crystal & space group & method & E_form [eV per atom] \\
\hline
Ca2MgPt4Al3 & P-4m2, #115 & PBEsol & -0.9 \\